TiNbC2 (P4/mmm) | DFT (PBE) | mean density of states in a window of roughly ±0.2 eV centred on E_F 0.326 states/eV per atom | ⟨v_F⟩ 6.173 10⁵ m/s | directionally averaged bare plasma frequency 5.862 eV | unscreened plasma energy in the basal plane 5.793 eV | intraband plasma frequency ω_p (E ∥ c) 5.996 eV | (ρλ)_avg over directions 9.633 10⁻¹⁶ Ω m²
elemental chlorine, freestanding sheet | DFT-LDA | mean density of states in a window of roughly ±0.4 eV centred on E_F 0.417 states/eV per atom
A15 V3Ir (Pm-3n, cubic) | PET-MAD-S 1.6 (machine-learned potential) (remark: without LO-TO splitting) | highest Γ-point phonon frequency 337 cm-1
LaBCO (Pmmm, orthorhombic), under an applied pressure of 5 GPa | DFT (r2SCAN) | a-axis lattice constant 3.841 angstrom | lattice constant b 3.888 angstrom | lattice constant c 11.56 angstrom | crystal density 6.887 g cm⁻³ | average nearest-neighbor distance 2.084 angstrom | distance from oxygen to the closest atom in its first coordination shell 1.841 angstrom; vs experimental value: Ba2LaCu3O7 (La-123 structure, Pmmm): a = 3.923, c = 11.782 Å (X-ray diffraction, on the paper's own axes)
SeF4 (P212121) | HSE06@PBE | calculated lowest direct bandgap 5.683 eV
ordered Sc0.4In0.2Al0.2Ga0.2N (Cm, monoclinic) | hybrid DFT (HSE06) | calculated band gap 3.0 eV
Sr2ZrTiO6 (Amm2), at 6 GPa | DFT (PBEsol) | a-axis lattice constant 7.869 angstrom | lattice constant b 5.659 angstrom | lattice constant c 5.694 angstrom | crystal density 5.374 g cm⁻³ | average nearest-neighbor distance 2.055 angstrom | distance from zirconium to the closest atom in its first coordination shell 1.981 angstrom
Zr2CSn MAX phase (P63/mmc), +1.5% biaxial strain in the (0001) plane, other dimensions held | DFT (r2SCAN) | mean density of states in a window of roughly ±0.2 eV centred on E_F 0.371 states/eV per atom | E_strain 7.639 meV atom⁻¹ | mean biaxial stress (tension positive) 4.499 GPa
Zn1 Zr1 (Pm-3m, cubic) | optB88-vdW | ΔE_f -0.3 eV per atom
Al5 Co2 Mn1 Ni1 Pt1 (Pm, monoclinic) | SevenNet-l3i5 (machine-learned potential) (remark: without LO-TO splitting) | highest Γ-point phonon frequency 372 cm-1
pyrochlore cadmium pyrotantalate, +4.5% (110) biaxial strain | DFT (PBEsol) | crystal density 7.802 g cm⁻³ | average nearest-neighbor distance 2.062 angstrom | distance from oxygen to the closest atom in its first coordination shell 1.929 angstrom | longest center-to-vertex distance in the O coordination polyhedron 2.351 angstrom | (110) out-of-plane strain -2.979 %
cubic gallium(III) antimonide | DFT (PBE) | volume 30 Å3/atom
ordered InGa0.5Al0.5O3 (Cm, monoclinic) | DFT (PBEsol) | average electron effective mass 0.21 mₑ
Hf3ZrN4 (C2/c) | DFT (PBEsol) | crystal density 12.39 g cm⁻³ | average nearest-neighbor distance 2.237 angstrom | a-axis lattice constant 11.05 angstrom | lattice constant b 6.380 angstrom | lattice constant c 5.510 angstrom | conventional unit cell angle β 109.5 °
ordered Ga0.5Al0.5P0.75As0.25 (Pm, monoclinic), +1.2% (100) biaxial strain | HSE06@PBE | calculated lowest direct bandgap 2.141 eV
WMoN2 (P-6m2), P-6m2 order with 6% unlike pairs | DFT (PBEsol) | mean density of states in a window of roughly ±0.4 eV centred on E_F 0.458 states/eV per atom | energy difference ΔE with respect to the P-6m2 arrangement having 12% dissimilar-atom pairs 1.757 meV atom⁻¹
Al1 Ga2 P3 (P-3m1, trigonal), at the lattice parameters of In2AlP3 | DFT (PBE) | mean density of states in a window of roughly ±0.2 eV centred on E_F 0.594 states/eV per atom
Lu2ScInN4 (I-4m2) | DFT (r2SCAN) | calculated lowest direct bandgap 1.056 eV
CuAlO2 (Pna21), +3% biaxial strain in the (010) plane | WC | calculated lowest direct bandgap 0.723 eV
Al4SbAs3 (P-43m) | PET-OMAD-S (machine-learned potential) | hardness (Vickers, empirical estimate) 5.161 GPa | polycrystalline P-wave velocity 5.277 km s⁻¹ | transverse sound velocity v_t of the polycrystalline aggregate 2.972 km s⁻¹ | Debye temperature from elastic wave velocities 339.5 K
Ag2 Cd1 F8 V1 (I-4, tetragonal) | PBE+U | magnetization M 0.1 μB/atom
ordered SnS0.75Se1.25 (Cm, monoclinic) | PET-OMAD-S+D3(BJ) (machine-learned potential) (remark: without LO-TO splitting) | highest Γ-point phonon frequency 308 cm-1
Ba2 Cl2 Cu3 O4 (I4/mmm, tetragonal) | DFT-LDA (remark: doubtful) | lattice constant c 13.61 angstrom; vs experimental value: a = 5.514, c = 13.824 Å (polycrystal, 298 K, XRD Rietveld refinement)
Ge1 O6 Si2 (C2, monoclinic), +0.5% (100) biaxial strain | DFT (PBE) (remark: doubtful) | longest center-to-vertex distance in the O coordination polyhedron 1.770 angstrom
Ag1 Cl2 Na1 (R-3m, rhombohedral) | DFT (PBE) | average electron effective mass 0.36 mₑ
B4 C4 Ca1 Ti1 (P4/m, tetragonal) | LAK | mean density of states in a window of roughly ±0.2 eV centred on E_F 0.126 states/eV per atom
Mo2 Sc1 V1 (P2/m, monoclinic) | DFT (PBEsol) | B_0 174 GPa
In1 Li2 O4 Rh1 (P-3m1, trigonal) | optB86b-vdW | calculated band gap 0.4 eV
PdSe (F-43m) | DFT (PBEsol) | mean density of states in a window of roughly ±0.2 eV centred on E_F 0.872 states/eV per atom | ⟨v_F⟩ 6.421 10⁵ m/s | energy difference ΔE with respect to the P42/m phase 253.0 meV atom⁻¹
Sn3GeO8 (R-3) | rigid-ion Morse (force field) | volume 11 Å3/atom
purple plague (Al2Au) (Fm-3m) | DFT (PBE) (remark: without LO-TO splitting) | highest Γ-point phonon frequency 252 cm-1
Al4 N5 Y1 (I4/mmm, tetragonal) | PET-OMat-S (machine-learned potential) | ΔE_f -1.1 eV per atom